Bi₂MnCa(001) surface [P4/nmm], top layer half a plane of Bi, then Ca by r²SCAN+rVV10 -> surface formation energy 0.9 J/m2
TiGeSb(100) surface [P4/nmm], top layer half a plane of TiGeSb, then TiGeSb by r2SCAN meta-GGA -> surface formation energy 1.3 J/m2
Y2HfO5 [Cmcm], (100) surface, ending in Y2HfO5 over Y2HfO5 by r2SCAN meta-GGA -> surface formation energy 1.0 J/m2
PrKS₂(101̄1) surface [R3̄m], top layer half a plane of K, then S by r²SCAN+rVV10 -> surface formation energy 0.8 J/m2
alpha-AgGaO2 [R-3m], (01-15) surface, ending in half a plane of Ag over O by r2SCAN meta-GGA -> surface formation energy 1.2 J/m2
Sr2RhSbO6 [P21/c], (10-1) surface, ending in 2 O over O by r2SCAN meta-GGA -> surface formation energy 1.5 J/m2
In₅CoDy(100) surface [P4/mmm], top layer half a plane of In, then DyCoIn₂ by r2SCAN meta-GGA -> surface formation energy 1.1 J/m2
Rh₃YSi₂(110) surface [Imma], top layer half a plane of Rh, then Si by r2SCAN meta-GGA -> surface formation energy 2.1 J/m2
Rh₂LaP₂(101) surface [P4/nmm], top layer half a plane of La, then RhP by r2SCAN meta-GGA -> surface formation energy 1.2 J/m2
double perovskite CaSr₂TeO₆(010) surface, top layer O, then O and SrO by r2SCAN meta-GGA -> surface formation energy 1.3 J/m2
PtCu₂Er₂Ba₃O₁₀(111̄) surface [C2/m], top layer O, then BaCu by r2SCAN meta-GGA -> surface formation energy 0.9 J/m2
ordered In₀.₂₅Ga₀.₇₅Sb(100) surface [P4̄3m], top layer half a plane of Ga, then 2 Sb by r²SCAN+rVV10 -> surface formation energy 0.8 J/m2